Computed values

r2SCAN meta-GGA predicts that MgCd2WO6 (R3) (+3% shear strain between [0001] and [11-20]) has an energy relative to the unstrained structure of 2.285 meV atom⁻¹ and a shear stress τ of 2.106 GPa.

r2SCAN meta-GGA gives BaSrH₃Br (C2/m, no. 12) an average volume per atom of 19.9 Å^3/atom.

r2SCAN meta-GGA predicts that NaGaGeSe₃S (P1, no. 1) has a hole conductivity effective mass (directional harmonic mean) of 0.779 m_0, a frequency of the highest optical mode at Γ in the computed cell of 374.1 cm-1 and a formation energy referenced to the I4̄ phases of NaGaGeS₄ and NaGaGeSe₄ of 0.157 meV atom⁻¹.

optB88-vdW gives ScGaN2 (R3m) (on the lattice of ScAlN2) a theoretical lowest direct bandgap of 2.390 eV.

BEEF-vdW gives Ag₂Ga₂STe₃ (P3m1, no. 156) a ΔHf of -0.06 eV per atom.

GGA-PBEsol predicts that ordered ZnS₀.₅Se₀.₅ (P3m1, no. 156) (biaxially strained by +1% in the (0001) plane, cell otherwise fixed) has a lowest optical phonon frequency at Γ (imaginary shown as negative) of 62.87 cm-1.

optB88-vdW gives rock-salt InAs (under uniaxial strain of -1.5% in the [110] direction) a lowest optical phonon frequency at Γ (imaginary shown as negative) of 103.9 cm-1.

vdW-DF-cx gives HfSnS₂Se₂ (Cm, no. 8) a density of states within about 0.4 eV of the Fermi energy of 0.237 states/eV per atom.

TPSSh predicts that CsAlSe₂ (Ama2, no. 40) has a theoretical Eg of 3.76 eV.

HSEsol predicts that InGa₆As₅Sb₂ (Imm2, no. 44) (+1% isotropic strain within the (001) plane) has an average volume per atom of 24.9 Å^3/atom.

PET-MAD-S 1.6 (machine-learned potential) predicts that Cs2ZnSnCl6 (Fm-3m) (remark: without LO-TO splitting) has a highest optical phonon frequency at Γ of 270 cm-1.

PET-OMat-S (machine-learned potential) gives Rb₂HgSe₂ (I4/mmm, no. 139) an average volume per atom of 44.2 Å^3/atom.